Na4H2O2BrCl [Pm, No. 6]; DFT (PBEsol) (remark: doubtful); direction-averaged hole mass mh (harmonic mean): 1.144 mₑ
Pb2CdTeO6 [Fm-3m, No. 225]; mBEEF (remark: doubtful); direction-averaged hole mass mh (harmonic mean): 1.840 mₑ
KRb2YI6 [R-3, No. 148]; rMS-RPBEl (remark: doubtful); direction-averaged hole mass mh (harmonic mean): 7.657 mₑ
CaZn4Te5 [I-4m2]; SCAN; direction-averaged hole mass mh (harmonic mean): 0.606 mₑ
MgBeSe2 [Cm, No. 8]; vdW-DF3-opt1; direction-averaged hole mass mh (harmonic mean): 0.476 mₑ
ordered Mg0.5Zn0.5Se [I-42d, No. 122]; BEEF-vdW; direction-averaged hole mass mh (harmonic mean): 0.385 mₑ; shear modulus (VRH average): 20.74 GPa; E_VRH: 54.49 GPa; C11: 65.99 GPa; C12: 40.04 GPa; C13: 40.59 GPa
CsIn4I5 [I4/m]; r2SCAN+rVV10; direction-averaged hole mass mh (harmonic mean): 0.588 mₑ
MgCdO2 [I-42d]; DFT (PBEsol); direction-averaged hole mass mh (harmonic mean): 0.813 mₑ; shear modulus (VRH average): 29.84 GPa; E_VRH: 82.21 GPa; C11: 134.0 GPa; C12: 103.8 GPa; C13: 102.0 GPa
B4PAsSb2 [Amm2, No. 38]; DFT (PBEsol); direction-averaged hole mass mh (harmonic mean): 0.233 mₑ; shear modulus (VRH average): 107.2 GPa; E_VRH: 250.3 GPa; Hill-averaged Poisson ratio: 0.168; Vickers hardness (empirical model): 16.19 GPa
CsCdAs [C2/m, No. 12]; DFT (PBEsol) (remark: doubtful); direction-averaged hole mass mh (harmonic mean): 0.328 mₑ
KRbNaInF6 [F-43m, No. 216]; r2SCAN meta-GGA (remark: doubtful); direction-averaged hole mass mh (harmonic mean): 3.228 mₑ
MgZn4Se2Te3 [R3m]; DFT (PBEsol); direction-averaged hole mass mh (harmonic mean): 0.240 mₑ
Mg2AgAlTe4 [I-42m, No. 121]; r2SCAN meta-GGA; direction-averaged hole mass mh (harmonic mean): 0.496 mₑ; shear modulus (VRH average): 15.25 GPa; E_VRH: 40.81 GPa; C11: 54.91 GPa; C12: 35.24 GPa
SrAlGaTe4 [I222, No. 23]; DFT (PBEsol); direction-averaged hole mass mh (harmonic mean): 0.272 mₑ; shear modulus (VRH average): 17.51 GPa; E_VRH: 43.53 GPa; maximum zone-centre vibrational frequency of the computational cell: 315.2 cm^-1; energy of mixing ΔE_mix (reference states: SrAl2Te4 and SrGa2Te4, both in space group I422): 1.176 meV/atom; Hill-averaged Poisson ratio: 0.243
SrCaTi2N4 [P4mm]; r2SCAN meta-GGA; direction-averaged hole mass mh (harmonic mean): 0.447 mₑ
Cd2Hg3Zn3S8 [P3m1, No. 156]; DFT (PBEsol) (remark: doubtful: the gap is so narrow that the bands may be inverted); direction-averaged hole mass mh (harmonic mean): 0.204 mₑ
InSiO3 [P-31m]; HLE16; direction-averaged hole mass mh (harmonic mean): 1.253 mₑ
NaAg2Cl3 [Immm]; r2SCAN meta-GGA (remark: doubtful); direction-averaged hole mass mh (harmonic mean): 1.267 mₑ
ordered Ga0.2Sc0.8N [Imm2, No. 44]; mBEEF (remark: doubtful); direction-averaged hole mass mh (harmonic mean): 1.530 mₑ
Cu2CdTiS2Se2 [Fmm2]; r2SCAN meta-GGA (remark: doubtful); direction-averaged hole mass mh (harmonic mean): 0.973 mₑ
KInH2F4 [I422, No. 97]; mBJ; direction-averaged hole mass mh (harmonic mean): 1.281 mₑ
Sc4GeO8 [C2/m]; DFT-LDA (remark: doubtful); direction-averaged hole mass mh (harmonic mean): 6.551 mₑ
IrSiSe [P2_1/c, No. 14]; r2SCAN meta-GGA (remark: doubtful: two programs disagree under PBEsol); direction-averaged hole mass mh (harmonic mean): 0.344 mₑ
CsKPdI2Cl2 [P2/m, No. 10]; DFT (PBEsol); direction-averaged hole mass mh (harmonic mean): 1.324 mₑ; shear modulus (VRH average): 6.19 GPa; E_VRH: 15.69 GPa; maximum zone-centre vibrational frequency of the computational cell: 324.3 cm^-1; Hill-averaged Poisson ratio: 0.267; aggregate compressional wave velocity VP: 2.213 km s⁻¹
YTiNO2 [I2_12_12_1, No. 24]; r2SCAN meta-GGA; direction-averaged hole mass mh (harmonic mean): 0.910 mₑ
K4Pt2S2TeSe [Cm]; r2SCAN meta-GGA (remark: doubtful); direction-averaged hole mass mh (harmonic mean): 1.709 mₑ
Sb2BiPTe2Se4 [Cm, No. 8]; r2SCAN+D3(BJ) (remark: doubtful); direction-averaged hole mass mh (harmonic mean): 0.356 mₑ
Cs2Ca2AsBi [P4mm]; vdW-DF (remark: doubtful); direction-averaged hole mass mh (harmonic mean): 1.325 mₑ
MgBe3O4 [P63mc]; r2SCAN meta-GGA; direction-averaged hole mass mh (harmonic mean): 1.408 mₑ; maximum zone-centre vibrational frequency of the computational cell: 847.4 cm^-1; energy of mixing ΔE_mix (reference states: BeO and MgO, both in space group P63mc): 74.73 meV/atom
ordered Ba0.25Ca0.75O [P4/mmm, No. 123]; DFT (PBEsol); direction-averaged hole mass mh (harmonic mean): 0.742 mₑ; shear modulus (VRH average): 56.14 GPa; E_VRH: 140.8 GPa; C11: 171.9 GPa; C12: 63.78 GPa
CsRbK2Se2 [P4mm, No. 99]; OFR2; direction-averaged hole mass mh (harmonic mean): 1.578 mₑ
LiLa2AuO2Te2 [P-4m2, No. 115]; DFT (PBEsol); direction-averaged hole mass mh (harmonic mean): 0.364 mₑ; shear modulus (VRH average): 32.19 GPa; E_VRH: 83.29 GPa; C11: 130.6 GPa; C12: 49.07 GPa